Simulation summary

Rb₂Na₂Sn₂Sb₂BrCl in P3̄m1; HSE06+D3; volume 31.4 Å³/atom
Zr2CI2 in R-3m; r2SCAN+D4; volume 23.4 Å³/atom
MoTc₂Si in P4₂/mmc; r2SCAN meta-GGA; volume 14.0 Å³/atom
Sc₂BeAl₃ in P6₃/mmc; r2SCAN meta-GGA; volume 16.8 Å³/atom
MgCd4S5 in I-4; r2SCAN+rVV10; volume 24.4 Å³/atom
Ag₂Ni₂(TeO₃)₃ in R3; r2SCAN+U; volume 14.4 Å³/atom
ZnMnGa4S8 in P-4; r2SCAN meta-GGA; volume 21.4 Å³/atom
KGaSb₄ in Pnma; r2SCAN+rVV10; volume 32.5 Å³/atom
Li₂PrGaS₄ in I4̄2m; r2SCAN meta-GGA; volume 19.7 Å³/atom
Li₂BaTe₂ in Pnma; r2SCAN meta-GGA; volume 29.4 Å³/atom
NaBaTa₂O₅N in P4mm; r2SCAN meta-GGA; volume 13.2 Å³/atom
TiNbVO₆ in C2/m; r2SCAN meta-GGA; volume 12.4 Å³/atom
TaMoO₄ in P2/c; r2SCAN+U; volume 11.9 Å³/atom
AlSbSiB3N3Te in P3; r2SCAN+rVV10; volume 18.9 Å³/atom
Ga₄SnO₈ in C2/m; r2SCAN meta-GGA; volume 11.6 Å³/atom
K₂AgAlAs₂ in Cmce; HSE06 hybrid DFT; volume 25.4 Å³/atom